Computed values

Within r²SCAN, a Zn atom (bonded to 3 O; to 4 O without the defect; 2.38 Å from the defect) at interstitial H (charge -1; as a hydroxyl; nearest metals Zn at 2.4 Å, Ga at 2.4 Å, Zn at 2.5 Å, In at 2.7 Å and In at 2.8 Å) in amorphous InGaZnO4 (remark: not checked against measurements; a learned potential made the glass; metals trap two of the electrons, and in HSE06 such forms are almost never as stable as charge +1; without the cell's charged background, about 0.2 eV higher per unit of positive charge; with the core hole its sign may differ) is found to have an initial-state Zn 1s binding-energy shift (relative to its element's mean in the defect-free film) of 0.82 eV and an initial-state Zn 1s binding-energy shift (relative to the same atom without the defect) of 0.78 eV.